Calculated properties

- scandium indium fluoride (ScInF₆) (R3̄, No. 148): r²SCAN B0 13 GPa